formula; space group; functional; valence-band spin splitting Δv [meV]; VB spin-splitting coefficient α [eV Å]; conduction-electron spin splitting [meV]; linear spin-splitting coefficient of the conduction band [eV Å]
PbBa2; No. 62; r2SCAN + spin-orbit coupling; 0.00; 0.00; 0.00; 0.00
TiCuAgS3; No. 11; r2SCAN + spin-orbit coupling; 0.00; 0.00; 0.00; 0.00